DFT results

With rev-vdW-DF2, we obtain for NH2(ad) on a Rh(111) slab preloaded with 1.9 acac ligands per nm² (1.57 nm² cell, acac: acetylacetonate) a shortest bond from adsorbate N to surface Rh of 2.06 Å and a N-H bond length within the adsorbate of 1.03 Å.